Computed values

compound  system  method  remark  Hf 4f7/2 core ionization energy (relative to the vacuum level of the surface with no adsorbate, calibrated using one experimental peak) [eV]
hydroxylated monoclinic HfO2(-111), with 2.3 terminal OH and 2.3 bridging OH per nm²  surface Hf atom (bonded to 6 O, and to I of the adsorbate; 1.8 Å below the adsorbate-free surface's top heavy atom) beside the adsorbed product of the step O-H* + O-HfI3* → (O)2HfI2* + HI (earlier: HfI4 binds at O-H and loses I as HI), coverage 0.76 per nm²  PBEsol ΔSCF on r2SCAN+rVV10 geometries  its lab check passed, but had no case like this; its calibration, in a metal, may not carry over; the product may have lower forms; less sure for a transition metal in a compound  21.00